Simulation summary

formula & space group & system & measured & method & workfunction [eV] \\
\hline
PtFe$_4$ & I4/m & (310)-oriented surface & - & DFT-r2SCAN & 4.80 \\
Ti4TaGe3 & P-31m & (2-1-12) surface & - & DFT-r2SCAN & 4.08 \\
GaIr$_2$Tb$_2$ & C2/c & (001)-oriented surface & - & DFT-r2SCAN & 3.25 \\
PtTeSe & P2$_1$/m & (001)-oriented surface & - & r2SCAN+D4 & 4.58 \\
Sc2AsS & R-3m & (10-17) surface & - & DFT (LDA) & 3.82 \\
SnNi$_2$LaSb & P4/nmm & (101)-oriented surface, no spin & - & DFT-r2SCAN & 3.21 \\
CrB-type tantalum monoboride & - & (130)-oriented surface & TaB (Cmcm): work function 2.89 eV & r2SCAN+rVV10 & 4.76 \\
RhNiMg$_4$ & P6$_2$22 & (10$\bar{1}$2)-oriented surface, no spin & - & r2SCAN+rVV10 & 3.85 \\
InZnGd & P6$_3$/mmc & (10$\bar{1}$3)-oriented surface & - & DFT-r2SCAN & 3.48 \\
Ru$_2$TaZr & P4/mmm & (103)-oriented surface & - & DFT-r2SCAN & 4.07 \\
W$_5$Ta$_2$ & R$\bar{3}$m & (10$\bar{1}$7)-oriented surface & - & DFT-r2SCAN & 4.82 \\
MoTa$_5$ & P4/mmm & (110)-oriented surface & - & r2SCAN+rVV10 & 4.89 \\
Co$_4$Fe$_3$Ge$_2$ & P$\bar{3}$m1 & (01$\bar{1}$2)-oriented surface & - & DFT-r2SCAN & 4.35 \\
CaNbO3 & Pnma & (100) surface & - & DFT-r2SCAN & 2.91 \\
MoSb$_2$ & C2/m & (20$\bar{1}$)-oriented surface & - & DFT-r2SCAN & 4.70 \\
Al$_3$Zr$_5$N & P6$_3$/mcm & (10$\bar{1}$0)-oriented surface & - & DFT-r2SCAN & 4.54 \\